- pristine Ru(0001) compared to a-HfO₂ with a surface OH density of 6.7 per nm², initial uptake of MoO2Cl2 after the inhibitor (dimethylamino)trimethylsilane (100 Pa; a layer with a one-molecule gap in each cell wherever it stays), precursor at 10 Pa: transition-state theory on r2SCAN+rVV10 (no better than guessing on published processes) (remark: this method missed its lab check on sticking probabilities; first steps on ideal surfaces, not a film's selectivity; one patch of a glass that a learned potential made; this approach missed its lab check on selectivity; uptake on Ru(0001) may be too high) log10 of the uptake rate ratio of Ru(0001) to HfO₂ at 250 °C 0.0